1. gas-phase oxidative addition Ru(dmbd)(CO)2 + Si2H6 → Ru(SiH3)2(dmbd)(CO)2, dmbd: 2,3-dimethylbutadiene: ωB97M-V//ωB97X-D3(BJ) Eckart tunneling coefficient of the highest-lying transition state at 100 °C 1, Eckart tunneling coefficient of the highest-lying transition state at 200 °C 1, Eckart tunneling coefficient of the highest-lying transition state at 300 °C 1, Eckart tunneling coefficient of the highest-lying transition state at 400 °C 1
2. the gas-phase oxidative addition Rh(acac)(cod) + SiH2Cl2 → RhH(SiHCl2)(acac)(cod), acac: acetylacetonate, cod: 1,5-cyclooctadiene: ωB97M-V//ωB97X-D3(BJ) Eckart tunneling coefficient of the highest-lying transition state at 100 °C 1, Eckart tunneling coefficient of the highest-lying transition state at 200 °C 1, Eckart tunneling coefficient of the highest-lying transition state at 300 °C 1, Eckart tunneling coefficient of the highest-lying transition state at 400 °C 1
3. gas-phase proton-transfer reaction SiH2Cl2 + HCOOH → SiH2ClOCHO + HCl: ωB97M-V//ωB97X-D3(BJ) Eckart tunneling coefficient of the highest-lying transition state at 100 °C 1, Eckart tunneling coefficient of the highest-lying transition state at 200 °C 1, Eckart tunneling coefficient of the highest-lying transition state at 300 °C 1, Eckart tunneling coefficient of the highest-lying transition state at 400 °C 1
4. the gas-phase reaction HfCpCl3 + HOSiH2OSiH2OH → Hf(OSiH2OSiH2OH)CpCl2 + HCl, second reactant: a molecular model of a pair of neighbouring silanols; surface modeled: silica: ωB97M-V//ωB97X-D3(BJ) (remark: another of the model's groups binds in the highest saddle, which may lie too low) Eckart tunneling coefficient of the highest-lying transition state at 100 °C 1, Eckart tunneling coefficient of the highest-lying transition state at 200 °C 1, Eckart tunneling coefficient of the highest-lying transition state at 300 °C 1, Eckart tunneling coefficient of the highest-lying transition state at 400 °C 1